Task: estimate the DFT-r2SCAN result for the (110) surface of Ni5In3Sn2 (space group Cmcm) (7.9 Å film).
Answer: γ<sub>surf</sub> 1.37 J/m^2

Q: What does DFT-HSE06 give for Al substituting for Zn in MgZnS2 (space group Pmn21) (1 in 16)?
A: The theoretical largest energy gap near the Fermi level is 3.604 eV and the largest single-site spin moment (m<sub>max</sub>) is 0.023 Bohr magnetons.

Q: What does LDA+U give for a Cl<sub>F</sub> center (site 2 of 3) in monoclinic CrF<sub>5</sub> (space group C2/c, no. 15) (1 of 30 replaced)?
A: The net μ<sub>spin</sub> per cell is 6 Bohr magnetons.

Q: What does TASK give for a neutral V<sub>Ga</sub> center in rhombohedral GaAl<sub>5</sub>P<sub>6</sub> (space group R3, no. 146) (48 atoms/cell)?
A: The net μ<sub>spin</sub> per cell is 2.986 Bohr magnetons and the largest single-site spin moment (m<sub>max</sub>) is 0.319 Bohr magnetons.

Q: What does optB88-vdW give for alpha′-Ag3In (space group Pm-3m)?
A: The theoretical VBM–CBM gap is 0.00 eV.

Q: What does PET-OMat-S (machine-learned potential) give for a Sc<sub>Ru</sub> center in CsCl-type RuSi (space group Pm-3m, no. 221) (1 of 16 replaced)?
A: The ΔE<sub>sub</sub> is 1.85 eV.

Task: estimate the DFT-PBEsol result for As substituting for Nb in A15 Nb3Sn (space group Pm-3n) (1 in 24).
Answer: near-Fermi-level density of states (DOS, window half-width ≈ 0.4 eV) 0.948 states/eV per atom

Task: estimate the DFT-r2SCAN result for monoclinic MnPt<sub>4</sub>Fe<sub>2</sub>Co<sub>3</sub> (space group P2/m, no. 10) (remark: doubtful: it includes the strain energy of another functional's geometry).
Answer: excess enthalpy over a mechanical mixture of P4/m MnPt<sub>4</sub>Co<sub>5</sub> and P4/m MnPt<sub>4</sub>Fe<sub>5</sub> -18.27 meV/atom

Q: What does PET-OMat-S (machine-learned potential) give for a Fe<sub>Cr</sub> center in monoclinic NbWCrN<sub>3</sub> (space group Cm, no. 8) (1 of 4 replaced)?
A: The ΔE<sub>sub</sub> is 0.84 eV.

Q: What does DFT-HSE06 give for the (100) surface plane of tetragonal Al<sub>3</sub>AsSb<sub>2</sub> (space group I-4m2, no. 119) (10.6 Å thick layer)?
A: The theoretical VBM–CBM gap is 1.04 eV.

Q: What does DFT-HSE06 give for the (110) surface of Rh5Pt3 (space group P4/mmm) (9.6 Å film)?
A: The vacuum work function is 5.45 eV.

Q: What does PBEsol+D3(BJ) give for the (001) surface plane of rock-salt KBr (9.8 Å thick layer)?
A: The γ<sub>surf</sub> is 0.29 J/m^2.

Task: estimate the WC result for a neutral H interstitial in vacancy-ordered double perovskite Rb2ZrCl6 (space group Fm-3m) (36-atom cell, from the pure elements) (remark: doubtful: it includes the strain energy of another functional's geometry).
Answer: defect formation enthalpy ΔH<sub>f</sub> 2.16 eV

Task: estimate the DFT (LDA) result for the (110) surface plane of tetragonal Ti<sub>5</sub>Mo<sub>3</sub> (space group P4/mmm, no. 123) (4.5 Å thick layer) (remark: doubtful: it includes the strain energy of another functional's geometry).
Answer: γ<sub>surf</sub> 2.35 J/m^2

Q: What does DFT-PBEsol give for a Cr<sub>Ag</sub> center in α-AgAlO<sub>2</sub> (doped with 25% chromium)?
A: The net μ<sub>spin</sub> per cell is 4.99 Bohr magnetons and the largest single-site spin moment (m<sub>max</sub>) is 3.343 Bohr magnetons.

Q: What does r2SCAN+rVV10 give for WMoSeTe3 (space group Pmm2)?
A: The lattice parameter a is 3.483 Å, the b-axis lattice constant is 13.99 Å and the c-axis lattice parameter is 6.026 Å.

Task: estimate the DFT-PBEsol result for tetragonal La<sub>2</sub>IrPd (space group P4/mmm, no. 123).
Answer: B<sub>0</sub> 92 GPa

Q: What does optB88-vdW give for a Te<sub>Se</sub> center (site 8 of 8) in monoclinic TaW<sub>2</sub>MoSe<sub>8</sub> (space group Cm, no. 8) (doped with 12.5% tellurium)?
A: The near-Fermi-level density of states (DOS, window half-width ≈ 0.4 eV) is 0.276 states/eV per atom.

Q: What does DFT-r2SCAN give for Ac2CoSnO6 (space group C2/m) (remark: not the ground state)?
A: The largest single-site spin moment (m<sub>max</sub>) is 2.629 Bohr magnetons.

Task: estimate the DFT-PBEsol result for Re substituting for In in corundum-type In2O3 (space group R-3c) (1 in 16).
Answer: ΔE<sub>sub</sub> 2.32 eV

Task: estimate the DFT-r2SCAN result for a Zn<sub>Mg</sub> center (next to 4 Ag and 4 Mg) in cubic Mg<sub>2</sub>LaAg (space group F-43m, no. 216) (1 of 16 replaced).
Answer: ΔE<sub>sub</sub> 0.32 eV

Task: estimate the DFT-r2SCAN result for the (11-20) surface of MgCuAs (space group P3m1) (4.1 Å film).
Answer: γ<sub>surf</sub> 0.80 J/m^2

Task: estimate the AM05 result for the (010) surface plane of monoclinic Cs<sub>2</sub>In<sub>2</sub>As<sub>2</sub>O (space group C2/m, no. 12) (4.3 Å thick layer).
Answer: conduction band minimum below the vacuum level 1.16 eV

Task: estimate the DFT-r2SCAN result for Ru substituting for Zr in rock-salt ZrN (space group Fm-3m) (12.5% Ru).
Answer: near-Fermi-level density of states (DOS, window half-width ≈ 0.4 eV) 0.338 states/eV per atom